[HSE06 hybrid DFT] monoclinic ZrO2 (space group P2_1/c), chlorine–gallium complex (Cl_O–Ga_Zr), charge +1, spin 1/2, on the O site with 3 Zr at a mean 2.09 Å, about C1 symmetry, nucleus: Zr with 7 O at 2.05 to 2.30 Å, 2.05 Å from the atom with the most spin (remark: this charge is never the stable one; the isotropic part is numerically unsure by about 3 MHz; the isotropic part lacks core polarization): ⁹¹Zr hyperfine interaction tensor eigenvalue closest to zero = 11.6 MHz, zirconium-91 principal hyperfine coupling (intermediate in magnitude) = 13.2 MHz, ⁹¹Zr principal hyperfine coupling constant of largest magnitude = 13.9 MHz